Calculated properties

## adsorbed Si₃H₈ → adsorbed SiH₃SiHSiH₃ + adsorbed H on Co/Si-terminated CoSi(100) bearing 2.6 acac ligands per nm², 1.56 nm² cell, acac: acetylacetonate
harmonic transition-state theory on rev-vdW-DF2 results
remark: this method missed its lab check on clean surfaces' barriers; an adsorbate has partly split; it may split as it lands
base-10 logarithm of the forward reaction rate constant in s⁻¹ at 200 °C: 11.1
base-10 logarithm of the forward reaction rate constant in s⁻¹ at 300 °C: 11.5
base-10 logarithm of the forward reaction rate constant in s⁻¹ at 400 °C: 11.8

## BAs in F-43m, no. 216, in shear on (111) along [1-10], other stresses relaxed
RPBE results
true shear stress at a shear strain of 1.4%: 1.56 GPa
true shear stress at a shear strain of 3.5%: 3.86 GPa
true shear stress at a shear strain of 7%: 7.60 GPa
true shear stress at a shear strain of 10.5%: 11.1 GPa
true shear stress at a shear strain of 14%: 14.1 GPa
true shear stress at a shear strain of 17.5%: 16.3 GPa

## ordered ZnSe₀.₂₅S₀.₇₅ in P-43m, no. 215, Se-site Sn, an ordered alloy
HSE06 results
ZPL energy for electron capture by the +1 charge state: 1.56 eV
reorganisation energy λ for electron capture by a centre of charge +1: 0.53 eV
mean energy of the phonons coupled to electron capture by a center of charge +1: 23 meV
lower-bound estimate of the Huang–Rhys parameter S for electron trapping in charge state +1: 22.9
configuration-coordinate crossing-point barrier for electron capture by the +1 charge state: 0.51 eV
emission peak energy for radiative electron capture in charge state +1: 1.03 eV

## Hf₀.₅Zr₀.₅O₂ (polar orthorhombic Pca2₁) doped with Be on 3.12% of the cation sublattice and charge-balanced by vacancies on 1.56% of O sites, (001) film at +2% biaxial strain, one quasi-random Zr16Hf15BeO63 cell, uniform polarization reversal with oxygen crossing the cation planes, through Pbcm
r2SCAN results
remark: not checked against measurements
energy barrier for polarization reversal: 165.3 meV per formula unit
relative energy of the reversed state (initial state = 0, dopants not redistributed): 0.5 meV per formula unit
spontaneous polarisation along c, taken as half the switched charge: 75.5 μC/cm²

## Co in P6₃/mmc, no. 194, (01-12) face, 16.0 Å slab, relaxed in the 1×1 cell, cut between atomic planes 0.97 Å apart, for the outermost Co atom
PBEsol results
outward displacement from the ideal bulk position: -0.11 Å
displacement parallel to the surface from the ideal bulk site: 0.04 Å
Bader charge: 0.00 e
closest Co–Co separation: 2.351 Å
on-site magnetic moment m: 1.85 μB

## TiN(111), with a full layer of NH in the places of the next N, C atom (in C4H10AlO; bonded to 3 H and Al) of the adsorbed product of the step N-H* + AlMe2(OiPr) → N-AlMe(OiPr)* + CH4, coverage 1.08 per nm²
r2SCAN ΔSCF on r2SCAN+rVV10 geometries results
remark: not checked against measurements; an idealized termination; the product may have lower forms; the hole is probably overscreened in this small cell
C 1s core-level shift vs. C bonded to 3 H and Al in gaseous AlMe2(OiPr) (adsorbate-free surface work function added): -2.89 eV
final-state (screening) part of the C 1s shift (relative to C bonded to 3 H and Al in gaseous AlMe2(OiPr), after adding the adsorbate-free surface's work function): -1.57 eV

## OH⁻-mediated Sc–N bond scission in the ScN model cluster ScF₂(H₂O)-NHSc(OH)₂(H₂O) in water, 3 further explicit waters, etchant at 1 mol/L, hydrolysis
B3LYP-D4/C-PCM results
remark: this method missed its lab check; the metal has fewer neighbors than in many solids, so may react far more easily than its film; the metal may hold too few waters; ωB97M-V's barriers on metals are below measured ones; forms with a further bridge, which can be much lower, were left out
Gibbs free energy rise ΔG (25 °C, between the two barrier-defining points of ωB97M-V): 53.7 kJ/mol

## adsorbed H₂O on the rhodium (111) surface already bearing 1.9 methylcyclopentadienyl groups per square nanometer, 1.57 nm² cell
rev-vdW-DF2 results
remark: this method missed its lab check on clean surfaces
binding energy to the surface (negative if bound): -0.42 eV

## uncovered (0001) face of ruthenium, gain peak (mostly the C-O stretch of O bonded to C and Cu) in the infrared difference spectrum (after less before, reacting groups only, field normal to the surface, 20 cm-1 line width) of the step Cu(acac)2 → Cu(acac)* + acac*, 1.0 nm² cell
r2SCAN+rVV10 results
remark: not checked against measurements; the product may have lower forms
increase in I_IR per cell, reported as one line of the same peak amplitude: 7.7 km/mol

## Hf₀.₇₅Zr₀.₂₅O₂ (polar orthorhombic Pca2₁) doped with Sr on 3.12% of the cation sublattice and charge-balanced by vacancies on 1.56% of O sites, stress-free, one quasi-random Hf23Zr8SrO63 cell, lowest unconstrained path found for polarization reversal in 32 formula units
r2SCAN+rVV10 results
remark: not checked against measurements
energy barrier for polarization reversal: 51.6 meV per formula unit

## aqueous cleavage of the Si-Si bond of Si(OSiH3)(SiH3)(OH)-SiH3 (a cluster model of silicon with oxygen) by F⁻, 3 further explicit waters, etchant at 1 mol/L, associative path
ωB97M-V/SMD//B3LYP-D4 results
remark: this method missed its lab check
largest free energy barrier at 25 °C measured from the reactants or any preceding minimum: 40.2 kJ/mol
log10 of the Eyring rate constant per bond (s⁻¹) at 25 °C and 1 M etchant: 5.7
log10 of the bimolecular Eyring rate constant per bond (L mol⁻¹ s⁻¹, 25 °C, dilute limit): 5.7

## β-Ga₂O₃ in C2/m, no. 12, Fe–Zr defect pair (Fe(Ga)–Zr(Ga)), charge +1, spin 5/2, on the Ga site with 6 O at a mean 2.00 Å and the Ga site with 6 O at a mean 2.00 Å, about C1 symmetry, nucleus: Ga with 4 O at 1.83 to 1.86 Å, 3.29 Å from the atom with the most spin
DD-PBE0 on HSE06 geometries results
remark: the isotropic part lacks core polarization
gallium-69 contact hyperfine constant: 5.25 MHz
dipolar hyperfine coupling T(⁶⁹Ga) (A∥ = A_iso + 2T): 0.82 MHz

## the transition state of the gas-phase ligand exchange Ru(CH3)Cp(CO)2 + AlCl3 → Ru(CH3)Cl(CO)2 + AlCpCl2, singlet path, step 1 of 2
ωB97X-D3(BJ) results
scissile Ru–C bond distance: 2.35 Å
MBO(Ru–C) for the bond broken during the reaction: 1.07
scissile Al–Cl bond distance: 2.13 Å
MBO(Al–Cl) for the bond broken during the reaction: 0.99
Ru–Cl distance (bond formed in the reaction): 3.00 Å
MBO(Ru–Cl) for the bond formed during the reaction: 0.18

## m-ZrO₂, interstitial N atom, net spin 1 μB at charge -2 and 0 μB at charge -3
HSE06 + one-dimensional multiphonon theory results
remark: one charge is never the lowest (negative U); the carrier changes its orbital on the way; other routes probably dominate; such values missed their lab check badly, and real capture can be far faster
electron capture cross-section σ_n at 300 K via direct multiphonon emission, defect charge q = -2 before capture: 3.1e-22 cm²
electron capture cross-section σ_n at 150 K via direct multiphonon emission, defect charge q = -2 before capture: 9e-24 cm²
electron capture cross-section σ_n at 450 K via direct multiphonon emission, defect charge q = -2 before capture: 2.1e-21 cm²
electron trapping coefficient at 300 K via direct multiphonon emission, trap charge state -2 prior to capture: 2.1e-15 cm³/s
thermal activation energy of σ_n near 300 K, electron capture at q = -2: 0.13 eV

## O interstitial near where HfO₂ meets the (0001) face of GaN, 4.4 Å into the amorphous HfO2 from interface 2, the N face, (000-1), of GaN against HfO2, bonded to 3 Hf + 1 O at charge 0, bonded to 4 Hf at charge -2, Fermi level at the VBM of GaN, against O2 molecules
HISS results
remark: one site in one model; includes a wider rearrangement of the stack; not converged with the cell's size; not checked against measurements
ΔE_f, charge state 0: 0.32 eV

## gaseous Ni(CO)3(OH2), name: aquatricarbonylnickel
binary-encounter-Bethe (BEB) theory on G0W0 levels//ωB97X-D3(BJ) results
remark: not checked against measurements
total ionization cross section at an incident electron energy of 8 eV: 0.0419 Å²
total ionization cross section at an incident electron energy of 10 eV: 0.558 Å²
total ionization cross section at an incident electron energy of 12 eV: 1.11 Å²
total ionization cross section at an incident electron energy of 15 eV: 1.91 Å²
total ionization cross section at an incident electron energy of 20 eV: 4.50 Å²
total ionization cross section at an incident electron energy of 30 eV: 9.16 Å²

## TaBr₂F₃ + HF → TaBrF₄ + HBr (gas-phase protonolysis)
PW6B95-D3(BJ)//ωB97X-D3(BJ) results
remark: the same calculation in ωB97M-V missed its lab check on activation energies
enthalpy of activation at 298 K (singlet pathway, from separated reactants): -8.4 kJ/mol

## amorphous Al2O3 with 7.2 OH per nm², C atom (in a molecule with no bond to the surface; bonded to 3 H and C; one of 2 alike) of intact adsorbed tricarbonyl(2,3-dimethylbutadiene)ruthenium, coverage 0.90 per nm²
PBEsol ΔSCF on r2SCAN+rVV10 geometries results
remark: not checked against measurements; one small patch, and a learned potential made the glass; the surface is metastable, as it has a lower form
core-level C 1s binding-energy shift (relative to C bonded to 3 H and C in gaseous Ru(dmbd)(CO)3): -0.64 eV

## β-ZrF₄(-111) slab, reaction ZrI3* + F* + HI(g) → ZrI4* + HF(g) at a top Zr atom (originally bonded to 6 F), 1.80 nm² cell
ωB97M-V//r2SCAN+rVV10 results
remark: not checked against measurements
reaction energy for uptake of the ligand: 1.21 eV

## amorphous Ga-Zn oxide (Ga:Zn = 1:1), O atom (bonded to 1 Ga and 3 Zn; 3.17 Å from the defect) at an O vacancy (charge +2; the missing O was bonded to 2 Ga and 1 Zn; nearest metals Ga at 2.0 Å, Ga at 2.1 Å, Zn at 2.5 Å, Ga at 3.3 Å and Ga at 3.4 Å)
r2SCAN results
remark: such values missed their lab check; a learned potential made the glass
¹⁷O quadrupolar coupling constant C_Q: -3.62 MHz
η (EFG): 0.39

## a-InGaZnO₄ with OH (reconstructed), recoil ejection of Ga(OH) from the surface, kick along the outward normal to the group Ga(OH) as a whole, which has 3 Ga-O bonds to the surface and whose Ga lies 2.48 Å below the highest atom, 1.16 nm² cell at 0 K, one trajectory after a recoil of 16.61 eV, the departing fragment being the kicked atoms with any ligands that hung on them, less any that have broken away
r2SCAN molecular dynamics results
remark: may be off, as the trajectory didn't conserve energy well; a learned potential made the glass
highest inward force on the departing fragment: 5.42 eV/Å
rise of the departing fragment at the greatest force: 1.26 Å

## a-InGaZnO (In:Ga:Zn = 1:3:6), O atom (neighbours Ga at 1.85 Å (which has 4 O), Zn at 1.89 Å (2 O), Zn at 1.90 Å (4 O); 3.25 Å from the defect) at an O vacancy with one H 4.0 Å away (charge 0; as H on metal; the missing O was bonded to 1 Ga and 3 Zn; the metals nearest to the vacant site are Zn at 1.6 Å, Zn at 1.7 Å, Zn at 1.8 Å, Zn at 3.5 Å and Zn at 3.5 Å)
HSE06 on r2SCAN geometries results
remark: not checked against measurements; a learned potential made the glass; this form is never the stable one in HSE06
isotropic hyperfine interaction constant of the ¹⁷O nucleus: -50.0 MHz
oxygen-17 principal hyperfine parameter A of smallest magnitude: -41.2 MHz
intermediate-magnitude ¹⁷O A-tensor principal component: -42.0 MHz
largest-magnitude principal value of the ¹⁷O hyperfine tensor: -66.8 MHz

## ordered Hf₀.₅Zr₀.₅O₂ in Pc, no. 7, Sc–vacancy defect pair (Sc(Hf)–V(O)), on the O site with 2 Hf + 1 Zr neighbours at a mean 2.11 Å, net spin 1 μB at charge 0 and 0 μB at charge -1, in a metastable form at charge -1
r2SCAN results
remark: this method missed its lab check
(0/-1) CTL above the VBM: 3.69 eV
(0/-1) CTL below the CBM: 0.78 eV

## surface reaction SiH₃Cl* → SiH₃* + Cl* on CsCl-type RuSi (110), Ru/Si-terminated, carrying 13.4 O per nm² beforehand, 0.97 nm² cell
harmonic transition-state theory on rev-vdW-DF2 results
remark: this method missed its lab check on clean surfaces' barriers; the surface itself rearranges; the layer rearranges into a lower form than its reference; it may split as it lands; the layer has a lower arrangement that the search missed; the barrier may be too high, as the path starts above the reactants' lowest state; counts from the reactant's rearranged layer; the top may be too high, as its layer is in a higher form than the reactant's; may include a further rebuilding of the surface
base-10 logarithm of the forward reaction rate constant in s⁻¹ at 200 °C: -15.7
base-10 logarithm of the forward reaction rate constant in s⁻¹ at 300 °C: -11.0
base-10 logarithm of the forward reaction rate constant in s⁻¹ at 400 °C: -7.7

## Hf migration along the Σ5 (210)[001] symmetric tilt grain boundary in fcc Cu
r2SCAN results
remark: this method missed its lab check
energy difference between substitutional Hf and the most stable state of Hf there: 0.29 eV
energy of the Hf_Cu–V_Cu pair relative to the most stable Hf state there: 0.00 eV
energy penalty for Hf as an interstitial or interstitialcy relative to its most stable state there: 0.39 eV

## a-InGaZnO (In:Ga:Zn = 1:2:1), O atom (bonded to 4 In; 3.53 Å from the defect) at interstitial H (charge -1; as a hydroxyl; nearest metals Zn at 2.3 Å, Ga at 2.6 Å, In at 2.7 Å, In at 2.7 Å and In at 2.8 Å)
r2SCAN results
remark: not checked against measurements; a learned potential made the glass; metals trap two of the electrons, and in HSE06 such forms are almost never as stable as charge +1; includes a lasting rearrangement of the glass; without the cell's charged background, about 0.2 eV higher per unit of positive charge; with the core hole its sign may differ
initial-state ΔBE(O 1s) vs. the O mean in the defect-free film: 0.00 eV
O 1s binding energy shift in the initial-state approximation, relative to the same atom without the defect: -0.02 eV

## the reaction MoH2(EtCp)2* → MoH2(cyclo[C(CH2CH2)CHCHCHCH])(EtCp)* + H* on Mo(110) precovered with 9.1 H per nm², 1.75 nm² cell
harmonic transition-state theory on rev-vdW-DF2 results
remark: this method missed its lab check on clean surfaces' barriers; may be too fast, as any rise to the separated fragments isn't counted
log10 of the reactive sticking coefficient at 300 °C, neglecting site blocking by the layer: 0.0

## amorphous In-Ga-Zn oxide (In:Ga:Zn = 1:1:4), O atom (neighbours Ga at 1.90 Å (which has 4 O), Ga at 1.93 Å (4 O), Zn at 2.04 Å (4 O), In at 2.33 Å (5 O); 3.16 Å from the defect) at an O vacancy (charge 0; the missing O was bonded to 2 In and 2 Zn; nearest metals In at 1.5 Å, Zn at 1.8 Å, Zn at 2.2 Å, Ga at 3.0 Å and In at 3.1 Å), 1 eV broadening, energy scale calibrated to ZnO's measured peak
LAK with a full core hole on r2SCAN geometries results
remark: such values missed their lab check; a learned potential made the glass
O K-edge XANES onset energy at σ = 0.25 Mb: 532.66 eV
centre of gravity of the oxygen K-edge X-ray absorption spectrum over 528–548 eV: 538.71 eV
X-ray absorption peak energy E_p (O K edge, 1st of 2 peaks): 534.7 eV
O K-edge photoabsorption peak location (no. 2 of 2): 539.2 eV

## an O vacancy with added 2 H near the interface of amorphous HfO2 on amorphous SiO2, 2.0 Å into the amorphous HfO2 from interface 1
HSE06 results
remark: one site in one model; the defect moves or rebonds away from this site; a lower structure may be missing; not checked against measurements
passivation reaction energy at the midgap Fermi level of amorphous HfO₂, chemical potential set by H₂ molecules (negative if exothermic): -0.09 eV

## AlN (P63mc) with Sc on 2.78% of the Al sites (1.3×10²¹ cm⁻³), periodic array of neutral dopants, at the undoped r2SCAN lattice, no spin-orbit coupling
r2SCAN results
remark: not checked against measurements
number of delocalized host-band carriers per dopant atom: 0.00

## AlN(10-10), with one OH on each top Al and one H on each top N, band of the bend of OH bonded to Al (mixed with the Al-O stretch of OH bonded to Al; 4 modes per cell) at the reacting site before the step O-H* + MoO2Cl2 → O-MoO2Cl* + HCl, 0.9 nm² cell
PBEsol results
remark: not checked against measurements
out-of-plane IR intensity per cell: 81 km/mol

## elementary step *HfNBr₃ → *HfBr₃ + *N on the Hf/N-terminated (100) facet of HfN
harmonic transition-state theory on RPBE//rev-vdW-DF2 results
remark: no saddle, and the path may rise further
base-10 logarithm of the forward reaction rate constant in s⁻¹ at 200 °C: -19.0
base-10 logarithm of the forward reaction rate constant in s⁻¹ at 300 °C: -13.5
base-10 logarithm of the forward reaction rate constant in s⁻¹ at 400 °C: -9.6
log10(k_rev/s⁻¹) at 300 °C, per site at unit coverages: 10.7